Calculated properties

GdAgMg8Hg22Te32 (P-42m) by r2SCAN+rVV10 -> average volume per atom 35 Å3/atom
titanium nitride (Ti5N6) (Cmme) by r2SCAN meta-GGA -> average volume per atom 10 Å3/atom
tungsten aluminum germanide (WAlGe) (P3_212) by r2SCAN meta-GGA -> average volume per atom 15 Å3/atom
cobalt gold germanide (Co3Au6Ge5) (P-31m) by r2SCAN meta-GGA -> average volume per atom 16 Å3/atom
Ba2PtZnC6 (P-6m2) by r2SCAN+rVV10 -> average volume per atom 16 Å3/atom
tantalum palladium selenide (Ta2PdSe6) (Cc) by r2SCAN+rVV10 -> average volume per atom 23 Å3/atom
barium nickel tantalum oxide (Ba8Ni3Ta4O24) (R-3m) by r2SCAN+U -> average volume per atom 14 Å3/atom
calcium manganese aluminum oxide (CaMnAlO4) (Pc) by r2SCAN+U -> average volume per atom 10 Å3/atom
copper antimonide (CuSb) (P6_3/mmc) by r2SCAN meta-GGA -> average volume per atom 19 Å3/atom
Ba-Al compound BaAl4 (I4/mmm) by DFT (PBEsol) -> average volume per atom 23 Å3/atom
HfTaN3 (R-3) by r2SCAN meta-GGA -> average volume per atom 12 Å3/atom
Hf3Ti3BBi2 (P-62m) by r2SCAN meta-GGA -> average volume per atom 19 Å3/atom